Computed values

Calculations on Co<sub>Cu</sub> in CuAl<sub>2</sub>O<sub>4</sub> (I4<sub>1</sub>/amd) (site fraction 1/4) with GGA-PBEsol yield an a of 5.713 angstrom, a cell length c of 8.107 angstrom, a doped-site bond distance d<sub>avg</sub>, averaged over the 4 nearest neighbours of 1.906 angstrom and an atomic volume change ΔΩ/Ω<sub>0</sub> of 0.087 %. With LAK, we obtain for Al<sub>Si</sub> (site 4 of 9) in Ge<sub>7</sub>Si<sub>9</sub> (P3m1) (site fraction 1/27) (remark: doubtful: it includes the strain energy of another functional's geometry) an energy of substitution of 0.44 eV.